Simulation summary

Cs3PO4 (space group R3) was studied in r2SCAN, where its theoretical energy band gap equals 1.92 eV. Within HSE06, double perovskite CuCs2SbCl6 is found to have a theoretical energy band gap of 1.66 eV. As measured, CuCs2SbCl6 (double perovskite, Fm-3m) has an optical gap of 1.5 eV (film, 298 K, direct, UV-Vis Tauc plot). Be4IBrF6 (space group Cm) was studied in PBE, where its theoretical energy band gap equals 4.67 eV. Within HSE06 with spin-orbit coupling, bismuth cadmium telluride (Bi4CdTe7) (space group P-3m1) is found to have a theoretical energy band gap of 0.06 eV. C6H4O4N4 (space group P-1) was studied in DD-RSH-CAM, where its theoretical energy band gap equals 3.96 eV. SbTeI (space group C2/m) was studied in r2SCAN+rVV10, where its theoretical energy band gap equals 0.92 eV. Experimentally, SbTeI (phase not stated) has an optical gap of 1.28 eV (in the basal plane, light polarised E perpendicular to c). Within r2SCAN+rVV10, BaHSBr (space group P6_3mc) is found to have a theoretical energy band gap of 3.97 eV. scandium aluminum oxide (ScAlO3) (space group R3c) was studied in HSE06, where its theoretical energy band gap equals 6.65 eV.